At the GLLB-SC level, Rb<sub>3</sub>BAs<sub>2</sub> (C2/c) shows a theoretical smallest direct gap of 3.540 eV.

At the GFN1-xTB (tight binding) level, RuCo2NiSi8 (P4/mmm) (+3% biaxial strain in the (001) plane) shows an energy relative to the unstrained cell of 4.134 meV/atom and a mean in-plane stress, positive in tension of 1.450 GPa.

At the PBEsol level, BeZnS2 (P3m1) shows an elastic constant C13 of 46.14 GPa, an elastic constant C33 of 192.7 GPa, an elastic constant C44 of 38.02 GPa, a Poisson's ratio (Hill average) of 0.279, a longitudinal speed of sound in a polycrystal of 6.487 km/s and a transverse speed of sound in a polycrystal of 3.591 km/s.

According to PET-OMAD-S (machine-learned potential), Sn<sub>3</sub>NO<sub>4</sub>F<sub>3</sub> (R3) (pressurized to 5 GPa) has a lowest optical phonon at the zone centre (negative if imaginary) of 61.94 cm⁻¹.

According to PBEsol, Hf<sub>2</sub>TiZr<sub>6</sub>Ag<sub>3</sub> (Cmmm) has a volume of 20 Å³ per atom.

At the r2SCAN+D3(BJ)-ATM level, BiAsO4 (I41/a) (-1.5% biaxial strain in the (110) plane) shows a static dielectric constant of 28.

At the PBEsol level, ZnGeO<sub>3</sub> ilmenite shows a static dielectric constant of 15.

According to PBEsol+D3(BJ)-ATM, ScInS<sub>2</sub> (P6<sub>3</sub>/mmc) has a bulk modulus of 58 GPa.

According to vdW-DF-C09, ordered GaTe₀.₂₅Se₀.₂₅S₀.₅ (#8) (under biaxial strain of -1% in the (100) plane) has a theoretical band gap of 1.0 eV.

According to PBEsol, K<sub>2</sub>HgSnSe<sub>4</sub> (I-42m) (pressurized to 4 GPa) (remark: without LO-TO splitting) has a highest zone-center phonon of 243 cm⁻¹.

According to MACE-MPA-0 (machine-learned potential), Sc<sub>2</sub>NbZn (P4/mmm) has an elastic constant C44 of 54.90 GPa, a Poisson's ratio (Hill average) of 0.328, a longitudinal speed of sound in a polycrystal of 4.948 km/s, a transverse speed of sound in a polycrystal of 2.501 km/s and an elastic Debye temperature of 308.2 K.

At the PET-OMat-S (machine-learned potential) level, Fe<sub>8</sub>Co<sub>2</sub>SnGe (I4/mmm) shows a formation energy of 0.1 eV per atom.

According to LDA, In<sub>2</sub>Ga<sub>2</sub>Se<sub>2</sub>STe (Cm) has a bulk modulus of 31 GPa.

At the rVV10 level, 3R-NbSe<sub>2</sub> (biaxial ε<sub>∥</sub> = +1%, (0001) plane) shows a density of states within about 0.2 eV of the Fermi level of 1.032 states/eV per atom, a mean Fermi velocity of 2.172 10⁵ m/s, an energy relative to the unstrained cell of 2.506 meV/atom and a mean in-plane stress, positive in tension of 1.655 GPa.

According to WC, Be5Ti (P6/mmm) (on the lattice of Be5Hf) has a theoretical band gap of 0.0 eV.

According to HISS, SrMn2Bi2 (P-3m1) (on the lattice of CaMn2Bi2) has a magnetic moment of 2.0 μB per atom.

At the r²SCAN level, Ti<sub>2</sub>Si<sub>2</sub>TeSe (P4mm) (remark: doubtful: it relaxed to a cell whose proportions differ from the given one's by over 8%) shows a bulk modulus of 50 GPa.

According to HSE06, In5GaP5As (P3m1) (remark: doubtful: it includes the strain energy of another functional's geometry) has a formation energy of -0.3 eV per atom.

According to r²SCAN, Cs<sub>2</sub>Sn<sub>2</sub>Cl<sub>5</sub>I (Amm2) (biaxially strained by +2% in the (001) plane, cell otherwise fixed) has a theoretical band gap of 1.7 eV.

According to PBEsol, K2GeH6 (P-3m1) has a lowest optical phonon at the zone centre (negative if imaginary) of 114.2 cm⁻¹.

According to N12-SX, half-Heusler TiPtGe (F-43m) (biaxial ε<sub>∥</sub> = +3%, (110) plane) has a theoretical band gap of 1.4 eV.

According to LDA, TiTaWCu (F-43m) has a density of states within about 0.2 eV of the Fermi level of 0.887 states/eV per atom and a mean Fermi velocity of 3.569 10⁵ m/s.

At the HSE06 level, YPd2Al3 (P6/mmm) shows a volume of 17 Å³ per atom.

At the r²SCAN level, GaAl<sub>2</sub>B<sub>2</sub>P<sub>5</sub> (R3m) shows an electron effective mass of 0.40 electron masses.